We ran r2SCAN on Y6TcBi2 (P-62m) and found that its bulk modulus B is 62 GPa.
When monoclinic scandium tungsten carbide Sc$_2$WC$_2$ (C2/c) is calculated with r2SCAN, the magnetic moment per atom is 0.00 μ_B/atom.
When orthorhombic rubidium silver niobium sulfide Rb$_2$AgNbS$_4$ (Fddd) is calculated with DD-RSH-CAM with spin-orbit coupling, the offset of the lowest direct gap above the band gap calculated with DD-RSH-CAM is 0.01 eV.
We ran r2SCAN on the (210) surface of TaFeP (Pnma) (no spin) and found that its work function φ is 4.37 eV.
When the (21$\bar{3}$0) surface plane of hexagonal ScTi intermetallic (P$\bar{6}$m2) is calculated with r2SCAN+rVV10, the surface energy γ is 1.61 J m-2.
When orthorhombic silver antimonide Ag$_5$Sb (Cmmm) is calculated with r2SCAN+rVV10, the formation enthalpy is 0.03 eV atom⁻¹.
When tetragonal vanadium nickel germanide VNi$_6$Ge (111) (P4/mmm) is calculated with r2SCAN, the work function φ is 4.54 eV.
When a dilute Cu dopant in tetragonal Co$_8$Ir intermetallic (I4/mmm) is calculated with r2SCAN, the solution energy of Cu relative to its pure element is 0.26 eV, the dissolution energy of copper at saturation is 0.26 eV, the lattice volume change per dissolved copper atom is -4.1 Å^3 and the heat of solution at saturation minus that from the element is 0.00 eV.